Calculations on orthorhombic In₃As₂Sb (space group Imm2, #44) ([100] axis strained uniaxially by -3%) with PBE yield an E_strain of 5.850 meV atom⁻¹ and a tension-positive uniaxial stress of -1.981 GPa. With PET-OMat-S (machine-learned potential), we obtain for PtNi3Si4 (space group Pm) a volume per atom of 13 Å³/atom. With PBEsol, we obtain for hexagonal CuCo₂Ni (space group P-6m2, #187) a c-axis Drude plasma frequency of 5.541 eV, a product of resistivity and electron mean free path, averaged over directions of 7.015 10⁻¹⁶ Ω m², a resistivity–mean free path product in the basal plane of 6.249 10⁻¹⁶ Ω m² and a (ρλ)_c of 9.295 10⁻¹⁶ Ω m². With PBE, we obtain for hexagonal Cr₆Ga₂Al₃ (space group P6₃mc, #186) a volume per atom of 14 Å³/atom. With PBEsol, we obtain for fluorite-type SrF₂ ((110) in-plane biaxial strain of -0.5%) a lowest zone-center optical phonon frequency (negative if imaginary) of 212.7 cm^-1 and a mean electronic dielectric constant ε∞ of 2.291. In the lab, unstrained SrF2 (Fm-3m) shows an electronic permittivity of 2.08 (square of refractive index, labelled sodium D line). Calculations on Hf6AlBSb (space group P-6) with PET-OMat-S (machine-learned potential) yield a bulk modulus of 121 GPa. Calculations on hexagonal Lu₂MoN₂O₂ (space group P-6m2, #187) (at 2.5 gigapascals) with PBE yield an electronic density of states near the Fermi level (within about 0.2 eV) of 0.229 states/eV per atom and a largest atomic spin magnetic moment of 0.718 μB. With r2SCAN, we obtain for tetragonal HfGeZrTiO₈ (space group I-4, #82) ((001) in-plane biaxial strain of +0.8%) a computed min. direct gap of 3.832 eV. With LDA, we obtain for cubic Mg₂VO₄ (space group Fd-3m, #227) (under +1.2% shear between [001] and [110]) a magnetization M of 0.1 Bohr magnetons per atom. With r2SCAN, we obtain for tetragonal ordered Zn₀.₅Cd₀.₅Te (space group P-4m2, #115) (remark: without LO-TO splitting) a maximum zone-center phonon frequency (no LO-TO splitting) of 169 cm^-1. With PBE, we obtain for HgZnC2O6 (space group R-3) an E_form of -1.2 eV per atom. With PBEsol, we obtain for orthorhombic GaAlNP (space group Pmm2, #25) ([100] axis strained uniaxially by +0.75%) (remark: doubtful) an electronic density of states near the Fermi level (within about 0.2 eV) of 0.042 states/eV per atom. Calculations on rhombohedral Ga₂LuAlO₆ (space group R3, #146) with r2SCAN (remark: doubtful: it includes the strain energy of another functional's geometry) yield an E_form of -2.7 eV per atom. With PET-OMat-S+D3(BJ) (machine-learned potential), we obtain for trigonal MgB₂Br₈ (space group P-3m1, #164) a volume per atom of 30 Å³/atom. Calculations on cubic NaCaHfNbO₆ (space group F-43m, #216) with PBEsol yield a mass density of 5.537 g/cm^3, a mean nearest-neighbor separation of 2.148 Å, a unit-cell parameter a of 8.023 Å and an average distance from the Na site to its 12 nearest neighbors of 2.837 Å. Calculations on a two-dimensional (2D) nanosheet of CaSnO₂ (-1.6% in-plane biaxial strain) with PBE yield a computed band-gap energy of 1.9 eV.